{"compound": "cubic K₂LiAlF₆", "space_group": "Fm3̄m", "method": "DD-r2SCANH", "computed energy band gap [eV]": 14.3}
{"compound": "(CO₂)(Br₂)", "space_group": "C2/m", "method": "r2SCAN+rVV10", "computed energy band gap [eV]": 2.4}
{"compound": "BaAl₂Se₂S₂", "space_group": "Cccm", "method": "HSE06", "computed energy band gap [eV]": 4.3}
{"compound": "BaTa₂Se₄", "space_group": "P6̄m2", "method": "r2SCAN+rVV10", "computed energy band gap [eV]": 0.5}
{"compound": "CrPdAs", "space_group": "P4/nmm", "method": "PBE", "computed energy band gap [eV]": 0.0}
{"compound": "Sr₃Fe₂O₅Br₂", "space_group": "I4/mmm", "method": "r2SCAN+rVV10", "computed energy band gap [eV]": 1.8}
{"compound": "CuSc₃SiS₇", "space_group": "P6₃", "method": "r2SCANh", "computed energy band gap [eV]": 2.5}
{"compound": "Cs₂PdI₂Br₄", "space_group": "Cmmm", "method": "HSEsol", "computed energy band gap [eV]": 1.0}